* bare cubic TaN(100), distorted, surface Ta atom (bonded to 5 N, and to Cl of the adsorbate; 0.6 Å below the adsorbate-free surface's top heavy atom; one of 4 alike) beside reacted SiCl4 (split into Si (on N) and 4 × Cl (on Ta)), coverage 0.65 per nm²: RPBE ΔSCF on r2SCAN+rVV10 geometries (remark: its lab check passed, but had no case like this; the thin slab distorts; the surface is metastable, as it has a lower form; the slab is probably too thin, so it may be 0.4 eV off; other products may be lower) core-level Ta 4f7/2 binding-energy shift (relative to the substrate's own line) -0.11 eV
* hydroxylated α-cristobalite SiO₂(101) (single silanols, 4.9 OH/nm²), Ta atom (in C10H31N5Ta; bonded to 5 N, and to O of the surface) of reacted Ta(NMe2)5 (turned into C10H31N5Ta (with H from the slab, on O)), θ = 0.61 nm⁻²: PBEsol ΔSCF on r2SCAN+rVV10 geometries (remark: not checked against measurements; other products may be lower; less sure for a transition metal in a compound) core-level Ta 4f7/2 binding-energy shift (relative to Ta bonded to 5 N in gaseous Ta(NMe2)5) 0.95 eV